Crystal  Symmetry  Functional  Remark  Result
ordered RuGe0.25Si0.75  R3  DFT (PBEsol)  -  E_f -0.60 eV atom⁻¹
Cd4Mg2STe5  P3m1  PET-OMat-S+D3(BJ) (machine-learned potential)  without LO-TO splitting  highest Γ-point phonon frequency 290 cm^-1
CoPd2Sc3  P4/mmm  SevenNet-0 (machine-learned potential)  -  incompressibility 117 GPa
CdO2Sr  P4/mmm  r2SCAN meta-GGA  -  ρ_calc 6.136 g/cc; average distance from each atom to its closest neighbor 2.309 Å; lattice parameter a 4.332 Å; length of lattice vector c 3.347 Å; mean distance d_avg of the 4 nearest atoms from the Cd site 2.166 Å